First-principles data

Compound & Space group & Theory & Density of states N(E) averaged over approximately E$_F$ ± 0.2 eV [states/eV per atom] \\
\hline
NiPtMn$_{6}$N$_{2}$ & P4/mmm, #123 & DFT-LDA & 1.158 \\